Relaxed structures from a DFT study of the reaction BH3* → BH2* + H* on Mo(321) precovered with 6.3 I per nm²

They can include metastable forms and reference structures, such as a clean host or a free molecule. Learned potentials proposed many of the starting structures, and made any amorphous part.

A slab (I7Mo66), relaxed in rev-vdW-DF2 with the first 30 atoms held:
73
Lattice="9.9571 0 0 -1.9914 11.1768 0 0 0 25" pbc="T T F"
Mo 0 0 6
Mo 7.966 1.863 6
Mo 5.974 3.726 6
Mo 3.983 5.588 6
Mo 1.991 7.451 6
Mo 0 9.314 6
Mo 2.987 0.532 6.841
Mo 0.996 2.395 6.841
Mo 8.961 4.258 6.841
Mo 6.97 6.121 6.841
Mo 4.978 7.983 6.841
Mo 2.987 9.846 6.841
Mo 5.974 1.065 7.683
Mo 3.983 2.927 7.683
Mo 1.991 4.79 7.683
Mo 0 6.653 7.683
Mo 7.966 8.516 7.683
Mo 5.974 10.379 7.683
Mo 8.961 1.597 8.525
Mo 6.97 3.46 8.525
Mo 4.978 5.322 8.525
Mo 2.987 7.185 8.525
Mo 0.996 9.048 8.525
Mo -0.996 10.911 8.525
Mo 3.983 0.266 9.366
Mo 1.991 2.129 9.366
Mo 0 3.992 9.366
Mo 7.966 5.854 9.366
Mo 5.974 7.717 9.366
Mo 3.983 9.58 9.366
Mo 7.007 0.795 10.218
Mo 5.004 2.655 10.217
Mo 3.013 4.518 10.197
Mo 1.018 6.393 10.216
Mo -0.988 8.253 10.228
Mo 6.993 10.121 10.216
Mo 8.02 3.169 11.045
Mo 2.013 8.756 11.03
Mo 0.052 1.304 11.075
Mo 6.02 5.048 11.066
Mo 4.026 6.9 11.069
Mo 0.031 10.612 11.07
Mo 3.003 1.854 11.911
Mo 1.045 3.723 11.861
Mo -0.985 5.574 11.892
Mo 6.982 7.476 11.917
Mo 4.998 9.303 11.884
Mo 2.988 11.133 11.891
Mo 6.002 2.336 12.704
Mo 2.013 6.082 12.724
Mo 8.019 0.49 12.75
Mo 4.027 4.247 12.768
Mo 0.02 7.939 12.767
Mo 8.018 9.834 12.829
Mo 6.993 4.84 13.444
Mo 1.053 1.105 13.525
Mo 8.952 2.962 13.454
Mo 5.002 6.631 13.537
Mo 2.952 8.439 13.486
Mo 1.079 10.345 13.501
Mo 3.981 1.662 14.238
Mo 1.858 3.492 14.317
Mo -0.006 5.262 14.28
Mo 8.035 7.188 14.305
Mo 5.762 9.055 14.289
Mo 3.983 10.893 14.27
I 7.351 1.804 15.525
I 4.254 4.112 15.672
I 8.035 9.644 15.732
I 4.062 7.719 16.074
I 1.912 10.867 16.271
I 0.954 2.084 16.494
I 8.725 5.81 16.702
